Computed values

formula  symmetry  case  functional  remark  isotropic ¹⁹F hyperfine coupling a [MHz]  axial ¹⁹F hyperfine coupling b (A∥ = a + 2b) [MHz]
zircon (ZrSiO4)  -  F at the O position (F_O), charge 0, spin 1/2, about Cs symmetry, nucleus: F with 1 Si at 1.65 Å and 1 Zr at 2.28 Å, part of the defect, 2.83 Å from the atom with the most spin  PBEsol on HSE06 geometries  this charge is never the stable one; in a test radical the isotropic part was over 25% off the all-electron value  617  18.7
4H-SiC  P63mc  Cl on C's site next to interstitial F, 4H polytype, charge -1, spin 1/2, on the hexagonal site of C, about C1 symmetry, nucleus: F with 1 Si at 1.77 Å, part of the defect, 2.84 Å from the atom with the most spin  PBEsol on HSE06 geometries  in a test radical the isotropic part was over 25% off the all-electron value  -1.66  1.04
hexagonal lanthanum oxide  P-3m1, no. 164  F-Ge pair (F_O–Ge_La), charge +1, spin 1/2, on the O site with 6 La at a mean 2.73 Å, about Cs symmetry, nucleus: F with 5 La at 2.54 to 2.91 Å, part of the defect, 3.3 Å from the atom with the most spin  r²SCAN on HSE06 geometries  this charge is never the stable one; in a test radical the isotropic part was over 25% off the all-electron value  38.3  7.27
corundum (alumina)  -  Cl-F pair (Cl_O–F_O), charge -1, spin 1/2, about C1 symmetry, nucleus: F with 3 Al at 1.80 to 2.03 Å and 1 O at 2.06 Å, part of the defect, 1.8 Å from the atom with the most spin  DFT-HSE06  this charge is never the stable one; in a test radical the isotropic part was over 25% off the all-electron value  8.07  56.4
β-Ga2O3  C2/m  F on O's site next to Li on Ga's site, charge +1, spin 1, on the Ga site with 4 O at a mean 1.84 Å and the O site with 3 Ga at a mean 1.91 Å, about Cs symmetry, nucleus: F with 1 Li at 1.88 Å and 2 Ga at 2.04 Å, part of the defect, 3.02 Å from the atom with the most spin  DFT-HSE06  in a test radical the isotropic part was over 25% off the all-electron value  -0.68  3.48
diamond-cubic Ge  Fd-3m  vacancy of Ge next to interstitial F, at the measured lattice, charge 0, spin 1/2, about Cs symmetry, nucleus: F with 1 Ge at 1.81 Å, part of the defect, 2.8 Å from the atom with the most spin  DFT-HSE06  sensitive to the k-mesh; in a test radical the isotropic part was over 25% off the all-electron value  136  32.5
HfZrO4  Pc  F on O's site next to Ti on Hf's site, polar orthorhombic phase, Hf and Zr in alternate (001) planes, charge +2, spin 1/2, on the O site with 1 Hf and 2 Zr at a mean 2.11 Å, about C1 symmetry, nucleus: F with 2 Zr at 2.11 to 2.24 Å and 1 Ti at 2.44 Å, part of the defect, 2.75 Å from the atom with the most spin  PBEsol on HSE06 geometries  in a test radical the isotropic part was over 25% off the all-electron value  -6.29  1.85
monoclinic zirconia  P2_1/c, no. 14  Nb-F pair (Nb_Zr–F_i), charge -1, spin 1/2, about C1 symmetry, nucleus: F with 3 Zr at 2.19 to 2.40 Å and 4 O at 2.29 to 2.45 Å, part of the defect, 3.31 Å from the atom with the most spin  r²SCAN on HSE06 geometries  in a test radical the isotropic part was over 25% off the all-electron value  -1.86  2.80
ferroelectric orthorhombic hafnium oxide  -  F-Sr pair (F_O–Sr_Hf), charge 0, spin 1/2, on the O site with 3 Hf at a mean 2.10 Å, about C1 symmetry, nucleus: F with 2 Hf at 2.09 to 2.18 Å and 1 Sr at 2.44 Å, part of the defect, 3.4 Å from the atom with the most spin  DFT-HSE06  this charge is never the stable one; the electron may be partly the host's own; in a test radical the isotropic part was over 25% off the all-electron value  -0.32  1.28
rock-salt magnesium oxide  -  F-N pair (F_O–N_O), charge +1, spin 1/2, about C2 symmetry, nucleus: F with 6 Mg at 2.17 to 2.25 Å, part of the defect, 2.98 Å from the atom with the most spin  r²SCAN on HSE06 geometries  in a test radical the isotropic part was over 25% off the all-electron value  -15.1  0.64
hafnon (hafnium silicate)  -  F-vacancy pair (F_O–V_O), charge 0, spin 1/2, about Cs symmetry, nucleus: F with 2 Hf at 2.06 to 2.27 Å and 1 Si at 2.35 Å, part of the defect, 2.35 Å from the atom with the most spin  DFT-HSE06  this charge is never the stable one; in a test radical the isotropic part was over 25% off the all-electron value  528  52.7